Simulation summary

dissociation of adsorbed RhCl(CO)2 into adsorbed Rh(CO)2 and Cl on B-precovered Rh(211) (10.3 B atoms per nm²), A = 1.07 nm² | harmonic transition-state theory on optB88-vdW//rev-vdW-DF2 (remark: the same calculation in rev-vdW-DF2 missed its lab check on clean surfaces' barriers; may be too fast, as any rise to the separated fragments isn't counted) | log10 of the reactive sticking coefficient at 300 °C: 0.0